Calculated properties

DFT (r2SCAN) run on o-HfO2 [Pca21, no. 29], Al-Ta pair (Al_Hf–Ta_Hf) (remark: some electrons of Al_Hf–Ta_Hf(-3) may be the host's own) finished: triple acceptor level (3-/2-) above E_v = 4.52 eV